{"formula": "TiVO4", "sg": "C2221", "xc": "r2SCAN+U", "crystallographic density D_x [g/cm3]": 4.01}